First-principles data

Li4AlGa3Se8 [I-4m2] by MS-B86bl => calculated energy band gap 1.80 eV